First-principles data

With HSE06, we obtain for a (101)-oriented Ga2TiZr2 surface (P4/mbm) (11.6 Å slab) a calculated energy gap of 0.00 eV.
Calculations on a (010) film of Bi4In2Ba3 (slab thickness of about 7 Å, surface indexed in the ordered cell) with HSE06 yield a calculated energy gap of 0.43 eV.
With HSE06, we obtain for Zn2Ag2SrBa (P-3m1) a calculated energy gap of 0.00 eV.
Calculations on the (010) surface of Y2IrNi (Amm2) (7.7 Å film) with HSE06 yield a calculated energy gap of 0.00 eV.
Calculations on the (100) surface of LaCu2 (I41/amd) (11.9 Å film) with r2SCAN+SOC yield a calculated energy gap of 0.00 eV.
Calculations on a sheet of InSb2Te4 (R-3m) (layer count 2) with r2SCAN yield a calculated energy gap of 0.00 eV.
Calculations on Cr2Lu2CSi2 (Fmmm) with r2SCAN+rVV10 yield a calculated energy gap of 0.00 eV.
Calculations on a (001)-oriented CoHf2N2 surface (I4/mmm) (11.6 Å slab) with r2SCAN yield a calculated energy gap of 0.00 eV.
Calculations on the (010) surface of SrCuCo2F8 (Cmmm) (10.8 Å film) with HISS yield a calculated energy gap of 3.47 eV.
With HSE06, we obtain for the (100) surface of CsRbTlSb (Imm2) (4.6 Å film) a calculated energy gap of 1.09 eV.
With HSE12, we obtain for a (100)-oriented InB4Sb5 surface (Imm2) (3.7 Å slab) a calculated energy gap of 1.78 eV.
Calculations on Bi2Sc2Sr2S (I4/mmm) with PBEsol yield a calculated energy gap of 0.00 eV.
With HISS, we obtain for the (10-11) face of discandium carbide (Sc2C) (R-3m) (14.1 Å slab) a calculated energy gap of 0.00 eV.
Calculations on SnCuCa (P4/nmm) with HSE06 yield a calculated energy gap of 0.00 eV.
With HSE06, we obtain for a (10-10)-oriented PdRh2Ru surface (R-3m) (7.7 Å slab) a calculated energy gap of 0.00 eV.
With HSE06, we obtain for Sc4CuAg3O8 (Imm2) a calculated energy gap of 3.25 eV.
With HISS, we obtain for a (11-20)-oriented RhCoF6 surface (R-3) (7.4 Å slab) a calculated energy gap of 2.82 eV.
Calculations on LiAg3ZrSe4 (P-43m) with HSE06 yield a calculated energy gap of 2.22 eV.
With r2SCAN, we obtain for a (100)-oriented CuPtZr4 surface (I422) (6.6 Å slab) a calculated energy gap of 0.00 eV.
Calculations on a (100)-oriented AgAuMn surface (I4mm) (5.0 Å slab) with HSE06 yield a calculated energy gap of 0.00 eV.
With HSE06, we obtain for a (11-20)-oriented Al2NbZr3C2 surface (P3m1) (6.5 Å slab) a calculated energy gap of 0.00 eV.
Calculations on CuPd2Hf (I4/mmm) with vdW-DF3-opt1 yield a calculated energy gap of 0.00 eV.
Calculations on a (100)-oriented Sn2Nb2ZrHf surface (I4mm) (4.0 Å slab) with BLYP yield a calculated energy gap of 0.00 eV.
With HSE06, we obtain for CdZnFr2SbAs (Cm) a calculated energy gap of 0.16 eV.
With HSE06+D3, we obtain for a sheet of BiSb3Se4Te2 (Cm) (2 layers) a calculated energy gap of 1.16 eV.
Calculations on a (100)-oriented InAu4Pd surface (C2/m) (4.3 Å slab) with r2SCAN yield a calculated energy gap of 0.00 eV.
With HSE06, we obtain for LuYO3 (R-3) a calculated energy gap of 6.02 eV.
Calculations on HfCa6Se6S2 (I4/mmm) with r2SCAN0 yield a calculated energy gap of 3.81 eV.
With HSE06, we obtain for the (101) surface of NbAu2Zn3 (P4/mmm) (8.3 Å film) a calculated energy gap of 0.00 eV.
Calculations on BiAgF4 (I41md) with HISS+SOC yield a calculated energy gap of 4.52 eV.
Calculations on the (010) face of yttrium monocarbide (YC) (C2/m) (7.0 Å slab) with HSE06 yield a calculated energy gap of 0.00 eV.
With HISS, we obtain for a sheet of ULi2Br6 (P-31c) (layer number N = 1) (remark: not the ground state; doubtful) a calculated energy gap of 4.38 eV.